First-principles data

Q: What does r2SCAN give for AlAgY6 in I4/mmm?
A: The nearest neighbours (Y–Ag) is 3.17 Å, the nearest neighbours (Y–Al) is 3.17 Å and the nearest neighbours (Y–Y) is 3.51 Å.

Q: What does HSE06 give for C2H6Cd3I6N2O2 in Pnnm?
A: The calculated band gap is 3.35 eV.

Q: What does r2SCAN give for V2NiSe4 in C2/m?
A: The wavelength (dip in reflectance) is 520 nm and the reflectance (dip in reflectance) is 34 %.

Task: estimate the r2SCAN result for Ni3V3Ta6C2 in Imm2.
Answer: states at the Fermi level 0.71 per eV per atom

Task: estimate the HSE06 result for RuTlCsCl6 in P312.
Answer: calculated least direct gap 1.45 eV, calculated band gap with spin-orbit coupling 1.23 eV and calculated least direct gap with spin-orbit coupling 1.32 eV

Task: estimate the r2SCAN result for Ni2CoFe in I4/mmm.
Answer: unscreened plasma energy of free electrons 6.62 eV, least unscreened plasma energy over polarisations 6.49 eV, lowest plasmon 11.71 eV, plasmonic quality −ε1/ε2 at 633 nm 0.14, sunlight absorbed by an opaque piece 34 % and daylight through a 10 nm film 15 %

Task: estimate the r2SCAN result for Li2ScIrO6 in P21/c.
Answer: volume 10.2 Å³ per atom

Q: What does r2SCAN give for Rh4La2Ge3 in Cmce?
A: The formation energy is -0.87 eV per atom.